formula  symmetry  system  theory  remark  isotropic ²⁹Si hyperfine parameter A_iso [MHz]  ²⁹Si anisotropic hyperfine parameter b (with A∥ = a + 2b) [MHz]
4H-SiC  -  phosphorus incorporated on the silicon sublattice neighboring a nitrogen interstitial, 4H polytype, charge +1, spin 1/2, on the quasi-cubic site of Si, about C1 symmetry, nucleus: Si with 1 N at 1.72 Å and 3 C at 1.84 to 1.91 Å, 2.53 Å from the atom with the most spin, mean of 2 alike  r2SCAN on HSE06 geometries  the isotropic part lacks core polarization  -75.3  -5.00
diamond cubic Si  Fd-3m, cubic  boron on a lattice site neighboring a chromium interstitial, charge 0, spin 5/2, about C3v symmetry, nucleus: Si with 4 Si at 2.36 to 2.41 Å and 1 Cr at 2.79 Å, 2.79 Å from the atom with the most spin, mean of 3 alike  PBEsol on HSE06 geometries  the isotropic part lacks core polarization  0.29  -1.48